Simulation summary

Q: What does r2SCAN give for hcp Ru (11-24)[1-100] symmetric tilt grain boundary containing P (one Ru atom replaced by solute per 0.65 nm² of GB, 1.2 Å from the boundary plane) (remark: this method missed its lab check)?
A: The segregation energy from a substitutional site in bulk Ru (negative if bound) is -1.90 eV.